First-principles data

Q: What does DFT-r2SCAN give for As4 Hf1 Ni3 Pd1 Zr2 in Pm?
A: The avg. Bader charge (Hf) is 1.67 e, the avg. Bader charge (Zr) is 1.63 e, the avg. Bader charge (Ni) is -0.21 e, the avg. Bader charge (Pd) is -0.44 e and the avg. Bader charge (As) is -0.97 e.

Task: estimate the DFT-r2SCAN result for Ga1 Si2 Y5 in I4/mcm.
Answer: avg. Bader charge (Y) 1.38 e, avg. Bader charge (Ga) -2.58 e and avg. Bader charge (Si) -2.12 e

Task: estimate the DFT-r2SCAN result for Sc3 Y1 in Pmmn.
Answer: avg. Bader charge (Y) 0.59 e and avg. Bader charge (Sc) -0.11 e

Task: estimate the DFT-r2SCAN result for Ca8Zn2Sn in Imm2.
Answer: avg. Bader charge (Ca) 1.16 e, avg. Bader charge (Zn) -3.21 e and avg. Bader charge (Sn) -2.88 e

Task: estimate the DFT-r2SCAN result for Hf1 Ru3 Ta2 in Cmmm.
Answer: avg. Bader charge (Hf) 1.58 e, avg. Bader charge (Ta) 1.17 e and avg. Bader charge (Ru) -1.31 e

Q: What does DFT-r2SCAN give for Li3La2CeS6 in C2/m?
A: The avg. Bader charge (Li) is 0.92 e, the avg. Bader charge (La) is 1.90 e, the avg. Bader charge (Ce) is 1.86 e and the avg. Bader charge (S) is -1.40 e.

Q: What does r²SCAN+rVV10 give for Cl7 Na2 Rb1 Sn2 in Imm2?
A: The avg. Bader charge (Rb) is 0.91 e, the avg. Bader charge (Na) is 0.89 e, the avg. Bader charge (Sn) is 1.31 e and the avg. Bader charge (Cl) is -0.76 e.

Q: What does r²SCAN+rVV10 give for Ca2 Ge1 Te3 in Immm?
A: The avg. Bader charge (Ca) is 1.46 e, the avg. Bader charge (Ge) is 0.56 e and the avg. Bader charge (Te) is -1.16 e.

Q: What does DFT-r2SCAN give for Nd4 O7 S3 Si2 in I4₁/amd?
A: The avg. Bader charge (Nd) is 2.15 e, the avg. Bader charge (Si) is 3.31 e, the avg. Bader charge (O) is -1.61 e and the avg. Bader charge (S) is -1.32 e.

Task: estimate the DFT-r2SCAN result for In2 Mg1 Sr1 Zn2 in P3̄m1.
Answer: avg. Bader charge (Sr) 1.35 e, avg. Bader charge (Mg) 1.52 e, avg. Bader charge (Zn) -0.62 e and avg. Bader charge (In) -0.81 e

Task: estimate the r²SCAN+U result for Co1 O6 Rh2 Ti1 in R3.
Answer: avg. Bader charge (Co) 1.43 e, avg. Bader charge (Rh) 1.37 e, avg. Bader charge (Ti) 2.34 e and avg. Bader charge (O) -1.09 e

Q: What does r²SCAN+rVV10 give for C7H3BaNO4 in C2/c?
A: The avg. Bader charge (Ba) is 1.70 e, the avg. Bader charge (C) is 0.65 e, the avg. Bader charge (O) is -1.30 e, the avg. Bader charge (N) is -1.31 e and the avg. Bader charge (H) is 0.09 e.

Task: estimate the DFT-r2SCAN result for H2 O5 Sr3 V2 in Immm.
Answer: avg. Bader charge (Sr) 1.57 e, avg. Bader charge (V) 1.75 e, avg. Bader charge (O) -1.40 e and avg. Bader charge (H) -0.61 e

Task: estimate the DFT-r2SCAN result for TiAu4 in I4/m.
Answer: avg. Bader charge (Ti) 1.59 e and avg. Bader charge (Au) -0.40 e

Q: What does r²SCAN+rVV10 give for Ca1 Ce1 K2 Te4 in P2/m?
A: The avg. Bader charge (K) is 0.79 e, the avg. Bader charge (Ca) is 1.47 e, the avg. Bader charge (Ce) is 1.73 e and the avg. Bader charge (Te) is -1.20 e.

Q: What does DFT-r2SCAN give for Ag1 As1 Sr1 in P2₁/m?
A: The avg. Bader charge (Sr) is 1.39 e, the avg. Bader charge (Ag) is -0.12 e and the avg. Bader charge (As) is -1.28 e.

Q: What does DFT-r2SCAN give for La2 O7 Zr2 in Fd3̄m?
A: The avg. Bader charge (La) is 2.17 e, the avg. Bader charge (Zr) is 2.68 e and the avg. Bader charge (O) is -1.39 e.

Q: What does DFT-r2SCAN give for F5 Na4 O2 in C2/m?
A: The avg. Bader charge (Na) is 0.90 e, the avg. Bader charge (O) is 0.18 e and the avg. Bader charge (F) is -0.79 e.

Task: estimate the DFT-r2SCAN result for Ag3 Al1 S3 in P2₁/c.
Answer: avg. Bader charge (Ag) 0.42 e, avg. Bader charge (Al) 2.34 e and avg. Bader charge (S) -1.20 e

Q: What does r²SCAN+U+rVV10 give for Ag1 Br8 K3 Mn2 in P3̄m1?
A: The avg. Bader charge (K) is 0.89 e, the avg. Bader charge (Ag) is 0.55 e, the avg. Bader charge (Mn) is 1.29 e and the avg. Bader charge (Br) is -0.72 e.

Task: estimate the DFT-r2SCAN result for LaBS3O12 in C2/c.
Answer: avg. Bader charge (La) 2.43 e, avg. Bader charge (B) 2.46 e, avg. Bader charge (S) 4.12 e and avg. Bader charge (O) -1.44 e

Q: What does r²SCAN+rVV10 give for MgHg3Te4 in I-42m?
A: The avg. Bader charge (Mg) is 1.59 e, the avg. Bader charge (Hg) is 0.18 e and the avg. Bader charge (Te) is -0.54 e.

Q: What does r²SCAN+rVV10 give for As1 Bi3 in R3m?
A: The avg. Bader charge (Bi) is 0.18 e and the avg. Bader charge (As) is -0.53 e.

Q: What does DFT-r2SCAN give for Y6Mg5Al in Cmmm?
A: The avg. Bader charge (Y) is 1.09 e, the avg. Bader charge (Mg) is -0.80 e and the avg. Bader charge (Al) is -2.54 e.

Task: estimate the DFT-r2SCAN result for B1 La3 O9 Te1 in P6₃.
Answer: avg. Bader charge (La) 2.24 e, avg. Bader charge (B) 2.39 e, avg. Bader charge (Te) 3.41 e and avg. Bader charge (O) -1.39 e

Task: estimate the r²SCAN+rVV10 result for Cl6 Mg1 Zn2 in Ibam.
Answer: avg. Bader charge (Mg) 1.72 e, avg. Bader charge (Zn) 1.18 e and avg. Bader charge (Cl) -0.68 e

Q: What does DFT-r2SCAN give for Sc2 Se3 Y1 in Immm?
A: The avg. Bader charge (Y) is 1.70 e, the avg. Bader charge (Sc) is 1.57 e and the avg. Bader charge (Se) is -1.61 e.

Q: What does DFT-r2SCAN give for Cu10 Zn1 in C2/m?
A: The avg. Bader charge (Cu) is -0.02 e and the avg. Bader charge (Zn) is 0.24 e.

Task: estimate the DFT-r2SCAN result for Mo6 W1 in I4/mmm.
Answer: avg. Bader charge (W) -0.10 e and avg. Bader charge (Mo) 0.02 e

Task: estimate the r²SCAN+rVV10 result for C10H10ClNO4 in P21/m.
Answer: avg. Bader charge (C) 0.36 e, avg. Bader charge (H) 0.28 e, avg. Bader charge (O) -1.25 e, avg. Bader charge (N) -1.20 e and avg. Bader charge (Cl) -0.24 e

Task: estimate the DFT-r2SCAN result for As3 O13 Sr5 in P6₃/m.
Answer: avg. Bader charge (Sr) 1.68 e, avg. Bader charge (As) 2.78 e and avg. Bader charge (O) -1.29 e

Task: estimate the DFT-r2SCAN result for Nb6 Ta1 Ti1 in Amm2.
Answer: avg. Bader charge (Ti) 0.96 e, avg. Bader charge (Ta) -0.35 e and avg. Bader charge (Nb) -0.10 e